Calculated properties

[HSE06-D3(BJ)//r²SCAN+rVV10] amorphous SiO2 with 4.1 OH per nm², etch step (*O)3SiF + HF(g) + iPrOH(g) → (*O)2SiF2 + *OH + CH3(CH(CH3)(OH))(g) (HF breaking the Si-O back bond, with iPrOH as the proton's relay), at the Si that starts bonded to F at 1.58, O at 1.60, O at 1.61 and O at 1.63 Å, whose 1.61 Å bond breaks, 1.45 nm² cell (remark: one patch of a glass that a learned potential made; one site of one small amorphous model; the reference surface relaxed to a lower form; the surface is metastable, as it has a lower form): calculated thin-slab bandgap (before the etch step, surface states included) = 7.35 eV, position of the slab's highest filled level prior to reaction, with the vacuum level set to zero = -9.27 eV, lowest unoccupied level of the slab relative to the vacuum level before reaction = -1.92 eV, calculated post-step slab gap (thin slab, incl. surface states, free of gaseous products) = 7.31 eV, vacuum-aligned highest occupied level of the product slab, free of gaseous products = -9.08 eV, slab LUMO energy vs. vacuum after reaction, with any gas-phase product removed = -1.77 eV
[HSE06-D3(BJ)//r²SCAN+rVV10] H-terminated Si(110) (one H per surface Si atom), etch step (*Si)(*SiH)2SiH + HF(g) → (*Si)(*SiH)2SiF + H2(g) (HF replacing H), 1.25 nm² cell (remark: its k-points omit Γ, so the gap may be too wide): calculated thin-slab bandgap (before the etch step, surface states included) = 2.51 eV, position of the slab's highest filled level prior to reaction, with the vacuum level set to zero = -5.54 eV, lowest unoccupied level of the slab relative to the vacuum level before reaction = -3.03 eV, calculated transition-state bandgap of the thin slab with surface states = 2.48 eV, calculated post-step slab gap (thin slab, incl. surface states, free of gaseous products) = 2.51 eV, vacuum-aligned highest occupied level of the product slab, free of gaseous products = -5.70 eV